DFT results

Hg2AlGa3Se4Te4 in C2
functional: GAM
calculated energy gap: 0.91 eV

LaBiO₄, slab cut parallel to the (001) plane, about 10 Å thick (on the ordered crystal's own axes)
functional: HSE
calculated minimum direct band gap: 2.002 eV

Ga₅AlPNAs₄ in No. 8
functional: r²SCAN
remark: doubtful: the gap is so narrow that the bands may be crossed or inverted
calculated energy gap: 0.10 eV

RuRh₄(10-11) in No. 166, 9.2 Å film
functional: OFR2
E_vac − E_F: 4.78 eV

SrRuSi3 in I4mm, Al substituting for Si (4-fold site), 1 in 27
functional: r²SCAN
a-axis length: 4.221 Å
c: 10.22 Å
mean distance between the dopant and its 4 nearest neighbours: 2.577 Å
volumetric strain based on volume per atom: 0.341 %

Cr₂Co in No. 139
functional: MEAM (force field)
remark: doubtful: it relaxed to a cell whose proportions differ from the given one's by over 8%
volume: 11.7 Å^3/atom

IrIn₆ in No. 123, Ge substituting for In (Ge_In) (site 1 of 3), 1 in 24
functional: HSE
remark: doubtful
substitutional energy: 0.33 eV

CTa₂, slab cut parallel to the (11-20) plane, about 8 Å thick
functional: GGA-PBEsol
calculated energy gap: 0.00 eV